Computed values

GeSi$_5$ (P-1), neutral missing germanium atom, Si-rich environment, 24 atoms per supercell by PBE+rVV10L (remark: doubtful: it includes the strain energy of another functional's geometry) => formation energy 2.92 eV